{"compound": "hydroxylated (-111) face of monoclinic-phase HfO2 with singly coordinated OH at 2.3 nm⁻² and bridging OH at 2.3 nm⁻²", "system": "band of the skeletal bend at Hf bonded to F and six O (mixed with the skeletal bend at W bonded to five F and two O; Hf-O stretch of OH bonded to two Hf; the 3rd highest in wavenumber of 4 such; 2 modes per cell) at the reacting site after the step O-H* + WF6 → O-WF5* + HF, simulation cell of 1.3 nm²", "method": "r2SCAN+rVV10", "remark": "not checked against measurements; the product may have lower forms; less sure, as it couples to atoms that were held", "integrated IR absorption intensity per cell, polarised along the surface normal [km/mol]": 31}